DFT results

Calculations on manganese diffusing interstitially in cubic TiC in No. 225 with optB86b-vdW on r²SCAN geometries (remark: not checked against measurements) yield an E$_m$ (3D) of 0.37 eV and a dissolution energy of Mn at the rate-limiting saddle point (reference: bulk manganese) of 6.59 eV. With HSE06 ΔSCF on r²SCAN+rVV10 geometries, we obtain for an F atom (in F4Hf; bonded to Hf, and to Si of the surface) of reacted HfF4 (turned into ClF4Hf (with Cl from the slab, on Si)) on Cl/Si(100)-(2×1) (1 ML, one Cl per dimer atom) (θ = 0.85 nm⁻²) (remark: not checked against measurements; other products may be lower) a F 1s core-electron binding energy shift (ΔCEBE) relative to F bound to Hf in an isolated HfF$_4$ molecule of -0.67 eV. With scalar-relativistic MP2, we obtain for the Hg–Bi pair (neutral atoms, isolated) (head-on approach along the lowest potential curve found, at the stated c.m. energy) (remark: not checked against measurements) a minimum internuclear distance at a collision energy of 300 eV of 1.082 angstrom. Calculations on a hydrogen–nitrogen defect pair (H$_{i}$–N$_{O}$) in cubic In$_2$O$_3$ (charge 0, atom: In with 5 O at 2.14 to 2.28 Å and 1 N at 2.20 Å, 2.2 Å from the defect) with PBEsol ΔSCF on r²SCAN geometries (remark: such values missed their lab check, which had only other elements) yield an In 3d BE shift referenced to the same crystallographic site in the pristine host of -0.17 eV and an In 3d XPS chemical shift vs. the mean of all indium sites in the defect-free crystal of -0.16 eV. Calculations on inward nitrogen diffusion at MoSi$_2$(112) (tetragonal phase, Si-terminated) (θ_N = 1.2 atoms/nm², lowest surface minimum → lowest subsurface minimum ≤ 2.15 Å deep) with rev-vdW-DF2 (remark: not checked against measurements) yield an overall energy barrier without zero-point correction of 2.24 eV, a ZPE correction to E$_a$ of -0.04 eV and a pre-exp. factor (300 °C) of 9.6e+12 s⁻¹. Calculations on HCl adsorbed on monolayer MoS$_2$ (freestanding) (non-dissociative adsorption, θ = 0.72 nm⁻²) with RPA+rSE@PBEsol//r²SCAN+rVV10 (remark: not checked against measurements) yield an adsorption energy, negative when adsorption is favourable of -0.14 eV. Calculations on the polar Pca2₁ phase of Hf$_{0.5}$Zr$_{0.5}$O$_2$ with 6.25 cat.% Ge ((001) film, 0% biaxial strain, Hf$_{15}$Zr$_{15}$Ge$_2$O$_{64}$ SQS cell, homogeneous polarization switching via Pbcm with O crossing the cation planes) with HSE06 on r²SCAN+rVV10 geometries yield a computed bandgap energy (at the transition state) of 5.15 eV. With LAK on r²SCAN geometries, we obtain for an O atom (bonded to 2 Ga and 1 Zn; 3.00 Å from the defect) at an O vacancy holding two H (charge +2; as one H on metal and a hydroxyl; the missing O was bonded to 2 Ga and 1 Zn; nearest metals Ga at 1.7 Å, Ga at 1.9 Å, In at 4.0 Å, Ga at 4.0 Å and Zn at 4.2 Å) in a-InGaZnO$_4$ (low density, 5.24 g/cc) (remark: such values missed their lab check; a learned potential made the glass) a NQCC C_Q for ¹⁷O of 4.45 MHz. With transition-state theory on r²SCAN+rVV10, we obtain for the reaction Ru(EtCp)(dmpd) → C14H19Ru* + H* (by C-H scission; Ru(EtCp)(dmpd) = (2,4-dimethylpentadienyl)(ethylcyclopentadienyl)ruthenium) at a full inhibitor layer of aniline (bound by aniline → C6H6N* + ½ H2; 1.9 per nm²), less one molecule per cell, on bare ruthenium(0001) (1.57 nm² slab cell, gas phase at 10 Pa) (remark: not checked against measurements; with estimated vibrations) an Arrhenius activation energy of the reaction from the adsorbed state at 250 °C of 0.18 eV, a log10(ν / s⁻¹) of the reaction out of the adsorbed state at 250 °C of 13.1, a log10 of the first-order rate constant for reaction of the adsorbed species, in s⁻¹, at 250 °C of 11.4, a log10 of the reverse rate constant in s⁻¹ at 250 °C of 5.2 and a log10 of the reaction probability at 250 °C of 0.0. Calculations on hexagonal SrHg$_2$ in No. 191 with RPBE + Boltzmann transport with electron-phonon scattering (remark: the same calculation in r2SCAN missed its lab check on Hall coefficients for a constant mean free path; the lattice has imaginary phonons at 295 K in one or more functionals) yield a low-field Hall coefficient R$_0$ for H ∥ a at T = 295 K of 1.00 ×10⁻¹⁰ m³/C, an ordinary Hall coefficient R$_0$ in the low-field limit (T = 295 K, H ∥ c, negative for electrons) of -1.24 ×10⁻¹⁰ m³/C, a directional mean of the ordinary Hall coefficient for ω$_{cτ}$ ≪ 1 at 295 K (R$_H$ < 0 for electrons) of 0.253 ×10⁻¹⁰ m³/C and a phonon-limited Hall mobility at 295 K from direction-averaged transport coefficients of 0.65 cm² V⁻¹ s⁻¹. Calculations on W((CH3)3CN)2 adsorbed on Si-terminated tetragonal WSi2(112) with rev-vdW-DF2 yield a net charge of the adsorbed species by Bader analysis of -1.20 e, a Δφ on adsorption at 1.66 nm² per adsorbate of -0.84 eV and a highest adsorbate normal-mode frequency (harmonic approximation) of 3033 1/cm. Calculations on the gas-phase reaction ZrCp2Et2 → ZrCp2Et + Et with ωB97M-V//PBE0-D3(BJ) (remark: not checked against measurements) yield a BDE_298 of 224.0 kJ mol⁻¹, a Δ$_r$G (298 K, 1 bar) of 165 kJ mol⁻¹, a Δ$_r$G (500 K, 1 bar) of 124 kJ mol⁻¹ and a Δ$_r$G (700 K, 1 bar) of 83 kJ mol⁻¹.